Computed values

crystal  case  functional  remark  total carbon spin population [electrons]  total oxygen spin population [electrons]  total silicon spin population [electrons]
4H-SiC  O(i)-O(i) pair, polytype: 4H, defect charge: -1, total spin: 1/2, approx. defect point group: C1  PBEsol on HSE06 geometries  this charge is never the stable one  0.63  0.24  0.13